First-principles data

Q: What does DFT (r2SCAN) give for AlNb2C2 (aluminum niobium carbide) in Immm, No. 71?
A: The ΔH_f is -0.31 eV atom⁻¹.

Task: estimate the DFT (LDA) result for SeSiY2 in I41/amd, No. 141.
Answer: ΔH_f -1.43 eV atom⁻¹

Task: estimate the evGW@r2SCAN result for InB3N4 in Cm.
Answer: theoretical direct gap E_g,dir 1.912 eV

Task: estimate the GFN1-xTB (tight binding) result for TiPt2Se6 (titanium platinum selenide) in P-3m1, No. 164 (remark: doubtful: it relaxed to a cell whose proportions differ from the given one's by over 8%; without LO-TO splitting).
Answer: highest-frequency Γ mode without LO–TO splitting 237 cm-1